Crystal & Case & Functional & Remark & Result \\
\hline
hydroxylated w-ZnO(0001) with a bridging OH coverage of 5.6 nm⁻² & C atom (in C3H9Si; bonded to 3 H and Si; one of 3 alike) of reacted SiMe3Cl (split into C3H9Si (on O) and Cl (on Zn)), coverage 0.92 per nm² & PBEsol ΔSCF on r2SCAN+rVV10 geometries & its lab check passed, but had no case like this; the slab has an unscreened polarization field; the slab's own field lowers the top's lines by roughly 0.2 eV against the substrate's; other products may be lower & C 1s core-electron binding energy (CEBE) from the adsorbate-free substrate's vacuum level on a scale anchored to one measured line 287.36 eV \\
O(2×2)/Ru(0001) surface with hcp-site O at 1/4 ML coverage & surface Ru atom (bonded to H, O and 9 Ru; 1.1 Å below the adsorbate-free surface's top heavy atom) beside the adsorbed product of the step H2O → OH* + H* (H2O dissociates at a bond to H), coverage 0.99 per nm² & RPBE ΔSCF on r2SCAN+rVV10 geometries & the product may have lower forms & Ru 3d5/2 binding energy (referenced to the Fermi level, calibrated to one measured line) 280.04 eV; Ru 3d5/2 binding energy shift relative to the substrate peak 0.05 eV \\
Si(100)-(2×1), with one H on each dimer atom & etch step (*Si)2(*SiH)SiH + HF(g) + HF(g) → (*Si)2(*SiH)SiF + HF(g) + H2(g) (HF replacing H, with a second HF as the proton's relay), 1.18 nm² cell & r2SCAN+rVV10 & not checked against measurements & ΔEco-ads of the two molecules prior to reaction (negative means binding) -0.58 eV; reaction energy at infinite separation of both reactants and products -1.02 eV; ΔE_rxn (separated reactants → adsorbed products, before desorption) -1.45 eV; E_des of both gaseous products 0.42 eV \\
pristine TiN(100) & inhibitor layer of trimethoxy(propyl)silane (bound by Si(nPr)(OMe)3 → SiC5H13O2* + CH3O*), 1.78 nm² cell & RPBE//r2SCAN+rVV10 & r2SCAN+rVV10 missed its lab check on layers' densities and losses; its electronic state is in doubt & reaction energy per additional molecule on increasing the coverage from 0 to 0.6 nm⁻² 0.45 eV; reaction energy per additional molecule on increasing the coverage from 0.6 to 1.1 nm⁻² 0.76 eV; reaction energy per additional molecule on increasing the coverage from 1.1 to 1.7 nm⁻² 1.66 eV; reaction energy per additional molecule on increasing the coverage from 1.7 to 2.2 nm⁻² 3.11 eV \\